We ran PBEsol + Boltzmann transport on pristine Si-terminated (001) surface of MnP-type NiSi (as-cut d_12 = 0.59 Å, second layer (Ni), 103 Å² surface cell) (remark: the same calculation in r2SCAN missed its lab check on pure metals; the bare face reconstructs in this cell) and found that its diffuseness 1 - p of electron scattering (share of drift momentum lost, 0 if specular) is 0.422, its added resistivity times thickness per surface of a thick film (averaged over current directions) is 7.33 μΩ cm nm, its added resistivity times thickness per surface of a thick film (current along [010]) is 8.67 μΩ cm nm, its added resistivity times thickness per surface of a thick film (current along [100]) is 6.01 μΩ cm nm, its diffuseness 1 - p of electron scattering (share of drift momentum lost, 0 if specular) (before relaxation) is 0.201 and its added resistivity times thickness per surface of a thick film (if it were fully diffuse) is 17.35 μΩ cm nm. We ran PBEsol + Boltzmann transport on fcc Cu(100) with 7.8 F atoms per nm², deposited at random and annealed (mean of 2 samples, 102 Å² surface cell) (remark: the same calculation in r2SCAN missed its lab check) and found that its diffuseness 1 - p of electron scattering (share of drift momentum lost, 0 if specular) is 0.366 and its added resistivity times thickness per surface of a thick film is 4.20 μΩ cm nm. We ran PBEsol + Boltzmann transport on D513 Ni2Al3(11-20) under a thin melt-quenched Al2O3 layer (52×10¹⁸ atoms/m² layer, arithmetic mean of 2 samples, lateral supercell area 135 Å²) (remark: the same calculation in r2SCAN missed its lab check on pure metals; a learned potential made the layer) and found that its diffuseness 1 - p of electron scattering (share of drift momentum lost, 0 if specular) is 0.749, its added resistivity times thickness per surface of a thick film (averaged over current directions) is 20.81 μΩ cm nm, its added resistivity times thickness per surface of a thick film (current along [0001]) is 23.28 μΩ cm nm and its added resistivity times thickness per surface of a thick film (current along [1-100]) is 18.34 μΩ cm nm. When bcc W(110) with one adsorbed C atom per cell (114 Å² surface cell) is calculated with r2SCAN + Boltzmann transport (remark: this method missed its lab check), the diffuseness 1 - p of electron scattering (share of drift momentum lost, 0 if specular) is 0.319, the added resistivity times thickness per surface of a thick film (averaged over current directions) is 4.64 μΩ cm nm, the added resistivity times thickness per surface of a thick film (current along [001]) is 5.99 μΩ cm nm, the added resistivity times thickness per surface of a thick film (current along [1-10]) is 3.30 μΩ cm nm, the diffuse-scattering cross-section per defect is 31.7 Å² and the rise in resistivity times thickness over the clean surface's, scaled to one defect per nm² is 4.60 μΩ cm nm. When Al adatom on fcc Rh(100), one per surface cell (lateral cell area of 116 Å²) is calculated with LAK + Boltzmann transport (remark: the same calculation in r2SCAN missed its lab check), the diffuseness 1 - p of electron scattering (share of drift momentum lost, 0 if specular) is 0.508, the added resistivity times thickness per surface of a thick film is 3.35 μΩ cm nm, the diffuse-scattering cross-section per defect is 7.9 Å² and the rise in resistivity times thickness over the clean surface's, scaled to one defect per nm² is 0.52 μΩ cm nm. We ran LAK + Boltzmann transport on C49 HfSi2(001) with a flat, clean surface (minimal surface repeat unit) (remark: the same calculation in r2SCAN missed its lab check on pure metals) and found that its diffuseness 1 - p of electron scattering (share of drift momentum lost, 0 if specular) is 0.333, its added resistivity times thickness per surface of a thick film (averaged over current directions) is 22.07 μΩ cm nm, its added resistivity times thickness per surface of a thick film (current along [100]) is 22.60 μΩ cm nm, its added resistivity times thickness per surface of a thick film (current along [010]) is 21.57 μΩ cm nm, its diffuseness 1 - p of electron scattering (share of drift momentum lost, 0 if specular) (before relaxation) is 0.319 and its added resistivity times thickness per surface of a thick film (if it were fully diffuse) is 66.33 μΩ cm nm. We ran PBEsol + Boltzmann transport on Co/CoSi2(111), Si-terminated, CaF2-type substrate, one adsorbed Co atom per cell (as-cut d_12 = 0.77 Å, second layer (Co), 147 Å² surface cell) (remark: the same calculation in r2SCAN missed its lab check on pure metals; a lower electronic state was found but not used) and found that its diffuseness 1 - p of electron scattering (share of drift momentum lost, 0 if specular) is 0.646, its added resistivity times thickness per surface of a thick film is 12.00 μΩ cm nm, its diffuse-scattering cross-section per defect is 45.7 Å² and its rise in resistivity times thickness over the clean surface's, scaled to one defect per nm² is 8.50 μΩ cm nm. We ran LAK + Boltzmann transport on fcc Ir(100) surface covered by a thin Ru layer quenched from the melt (27×10¹⁸ atoms/m² layer, arithmetic mean of 2 samples, lateral supercell area 118 Å²) (remark: the same calculation in r2SCAN missed its lab check; a learned potential made the layer; so thin a layer can crystallize, which makes the result depend on the cell) and found that its diffuseness 1 - p of electron scattering (share of drift momentum lost, 0 if specular) is 0.444 and its added resistivity times thickness per surface of a thick film is 3.34 μΩ cm nm. When H-covered bcc Mo(110) (8.0 H/nm², random deposition followed by annealing) (configurational average (2 samples), supercell area A = 112 Å²) is calculated with PBEsol + Boltzmann transport (remark: the same calculation in r2SCAN missed its lab check), the diffuseness 1 - p of electron scattering (share of drift momentum lost, 0 if specular) is 0.343, the added resistivity times thickness per surface of a thick film (averaged over current directions) is 3.51 μΩ cm nm, the added resistivity times thickness per surface of a thick film (current along [001]) is 3.30 μΩ cm nm and the added resistivity times thickness per surface of a thick film (current along [1-10]) is 3.74 μΩ cm nm. We ran LAK + Boltzmann transport on pristine Al-terminated (001) surface of Os2Al3-type Ru2Al3 (cleavage plane chosen to leave the surface layer 1.26 Å above the adjacent (Ru) layer, primitive (1×1) cell) (remark: the same calculation in r2SCAN missed its lab check on pure metals) and found that its diffuseness 1 - p of electron scattering (share of drift momentum lost, 0 if specular) is 0.003, its added resistivity times thickness per surface of a thick film is 0.05 μΩ cm nm, its diffuseness 1 - p of electron scattering (share of drift momentum lost, 0 if specular) (before relaxation) is 0.002 and its added resistivity times thickness per surface of a thick film (if it were fully diffuse) is 17.52 μΩ cm nm. We ran r2SCAN + Boltzmann transport on D513 Ni2Al3(11-20) with one adsorbed H atom per cell (135 Å² surface cell) (remark: this method missed its lab check on pure metals) and found that its diffuseness 1 - p of electron scattering (share of drift momentum lost, 0 if specular) is 0.158, its added resistivity times thickness per surface of a thick film (averaged over current directions) is 4.79 μΩ cm nm, its added resistivity times thickness per surface of a thick film (current along [0001]) is 5.37 μΩ cm nm, its added resistivity times thickness per surface of a thick film (current along [1-100]) is 4.20 μΩ cm nm, its diffuse-scattering cross-section per defect is 9.9 Å² and its rise in resistivity times thickness over the clean surface's, scaled to one defect per nm² is 3.02 μΩ cm nm. We ran PBEsol with spin–orbit coupling + Boltzmann transport on Al-terminated D022 Al3Ta(001) with a flat, clean surface (minimal surface repeat unit) (remark: the same calculation in r2SCAN missed its lab check on pure metals) and found that its diffuseness 1 - p of electron scattering (share of drift momentum lost, 0 if specular) is 0.053, its added resistivity times thickness per surface of a thick film is 5.23 μΩ cm nm, its diffuseness 1 - p of electron scattering (share of drift momentum lost, 0 if specular) (before relaxation) is 0.036 and its added resistivity times thickness per surface of a thick film (if it were fully diffuse) is 98.78 μΩ cm nm. When thin melt-quenched SiC film on fcc Ir(100) (44×10¹⁸ atoms/m² layer, arithmetic mean of 2 samples, lateral supercell area 118 Å²) is calculated with r2SCAN + Boltzmann transport (remark: this method missed its lab check; a learned potential made the layer), the diffuseness 1 - p of electron scattering (share of drift momentum lost, 0 if specular) is 0.711 and the added resistivity times thickness per surface of a thick film is 5.27 μΩ cm nm. We ran PBEsol + Boltzmann transport on fcc Rh(111) under a thin melt-quenched SiOCH layer (layer of 55 atoms per nm², mean of 2 samples, 100 Å² surface cell) (remark: the same calculation in r2SCAN missed its lab check; a learned potential made the layer) and found that its diffuseness 1 - p of electron scattering (share of drift momentum lost, 0 if specular) is 0.873 and its added resistivity times thickness per surface of a thick film is 4.56 μΩ cm nm. We ran PBEsol + Boltzmann transport on Ru(10-10) surface of hcp Ru with one chemisorbed S atom per cell (as-cut d_12 = 0.78 Å, 92 Å² surface cell) (remark: the same calculation in r2SCAN missed its lab check) and found that its diffuseness 1 - p of electron scattering (share of drift momentum lost, 0 if specular) is 0.636, its added resistivity times thickness per surface of a thick film (averaged over current directions) is 4.31 μΩ cm nm, its added resistivity times thickness per surface of a thick film (current along [1-210]) is 5.33 μΩ cm nm, its added resistivity times thickness per surface of a thick film (current along [0001]) is 3.29 μΩ cm nm, its diffuse-scattering cross-section per defect is 17.7 Å² and its rise in resistivity times thickness over the clean surface's, scaled to one defect per nm² is 1.20 μΩ cm nm. We ran PBEsol + Boltzmann transport on N/RuAl(110), CsCl-type substrate, N coverage of 8.0 atoms/nm² after random deposition and anneal (configurational average (2 samples), supercell area A = 101 Å²) (remark: the same calculation in r2SCAN missed its lab check on pure metals) and found that its diffuseness 1 - p of electron scattering (share of drift momentum lost, 0 if specular) is 0.757, its added resistivity times thickness per surface of a thick film (averaged over current directions) is 8.22 μΩ cm nm, its added resistivity times thickness per surface of a thick film (current along [001]) is 4.63 μΩ cm nm and its added resistivity times thickness per surface of a thick film (current along [1-10]) is 11.82 μΩ cm nm. We ran r2SCAN + Boltzmann transport on Al-terminated L12 Al3Sc(100) roughened by 0.5 monolayer of its own atoms on random lattice sites (configurational average (2 samples), supercell area A = 134 Å²) (remark: this method missed its lab check on pure metals) and found that its diffuseness 1 - p of electron scattering (share of drift momentum lost, 0 if specular) is 0.744 and its added resistivity times thickness per surface of a thick film is 19.94 μΩ cm nm. When bcc W(100) under a thin melt-quenched Al2O3 layer (layer of 50 atoms per nm², mean of 2 samples, 161 Å² surface cell) is calculated with PBEsol with spin–orbit coupling + Boltzmann transport (remark: the same calculation in r2SCAN missed its lab check; a learned potential made the layer; the bare face reconstructs in this cell), the diffuseness 1 - p of electron scattering (share of drift momentum lost, 0 if specular) is 0.774 and the added resistivity times thickness per surface of a thick film is 15.63 μΩ cm nm. We ran LAK + Boltzmann transport on smooth, clean C40-TaSi2(10-11) surface, Si-terminated (cut with its top layer 0.50 Å above the next (Si/Ta) layer, primitive surface cell) (remark: the same calculation in r2SCAN missed its lab check on pure metals) and found that its diffuseness 1 - p of electron scattering (share of drift momentum lost, 0 if specular) is 0.613, its added resistivity times thickness per surface of a thick film (averaged over current directions) is 24.37 μΩ cm nm, its added resistivity times thickness per surface of a thick film (current along [1-210]) is 15.18 μΩ cm nm, its added resistivity times thickness per surface of a thick film (current along [10-1-2]) is 33.45 μΩ cm nm, its diffuseness 1 - p of electron scattering (share of drift momentum lost, 0 if specular) (before relaxation) is 0.601 and its added resistivity times thickness per surface of a thick film (if it were fully diffuse) is 39.73 μΩ cm nm. We ran LAK + Boltzmann transport on Mo-terminated A15 Mo3Al(111) with a flat, clean surface (minimal surface repeat unit) (remark: the same calculation in r2SCAN missed its lab check on pure metals) and found that its diffuseness 1 - p of electron scattering (share of drift momentum lost, 0 if specular) is 1.236, its added resistivity times thickness per surface of a thick film is 27.96 μΩ cm nm, its diffuseness 1 - p of electron scattering (share of drift momentum lost, 0 if specular) (before relaxation) is 1.227 and its added resistivity times thickness per surface of a thick film (if it were fully diffuse) is 22.62 μΩ cm nm. We ran PBEsol + Boltzmann transport on fcc Al(111) roughened by a compact island of about half a monolayer of its own atoms (lateral cell area of 111 Å²) (remark: the same calculation in r2SCAN missed its lab check) and found that its diffuseness 1 - p of electron scattering (share of drift momentum lost, 0 if specular) is 0.924 and its added resistivity times thickness per surface of a thick film is 8.25 μΩ cm nm. We ran LAK + Boltzmann transport on C/PtSi(010), MnP-type substrate, one adsorbed C atom per cell (lateral cell area of 134 Å²) (remark: the same calculation in r2SCAN missed its lab check on pure metals) and found that its diffuseness 1 - p of electron scattering (share of drift momentum lost, 0 if specular) is 0.749, its added resistivity times thickness per surface of a thick film (averaged over current directions) is 21.47 μΩ cm nm, its added resistivity times thickness per surface of a thick film (current along [100]) is 22.91 μΩ cm nm, its added resistivity times thickness per surface of a thick film (current along [001]) is 20.04 μΩ cm nm, its diffuse-scattering cross-section per defect is 57.5 Å² and its rise in resistivity times thickness over the clean surface's, scaled to one defect per nm² is 16.48 μΩ cm nm. When a (100)-oriented CsCl-type NiAl surface ending in a layer of Al and carrying one C adatom per simulation cell (lateral cell area of 131 Å²) is calculated with LAK + Boltzmann transport (remark: the same calculation in r2SCAN missed its lab check on pure metals), the diffuseness 1 - p of electron scattering (share of drift momentum lost, 0 if specular) is 0.440, the added resistivity times thickness per surface of a thick film is 4.97 μΩ cm nm, the diffuse-scattering cross-section per defect is 54.9 Å² and the rise in resistivity times thickness over the clean surface's, scaled to one defect per nm² is 6.20 μΩ cm nm. When fluorite AuAl2(110) with one adsorbed H atom per cell (153 Å² surface cell) is calculated with PBEsol with spin–orbit coupling + Boltzmann transport (remark: the same calculation in r2SCAN missed its lab check on pure metals; the bare face reconstructs in this cell), the diffuseness 1 - p of electron scattering (share of drift momentum lost, 0 if specular) is 0.372, the added resistivity times thickness per surface of a thick film (averaged over current directions) is 7.43 μΩ cm nm, the added resistivity times thickness per surface of a thick film (current along [1-10]) is 5.95 μΩ cm nm, the added resistivity times thickness per surface of a thick film (current along [001]) is 8.97 μΩ cm nm, the diffuse-scattering cross-section per defect is 15.5 Å² and the rise in resistivity times thickness over the clean surface's, scaled to one defect per nm² is 3.09 μΩ cm nm.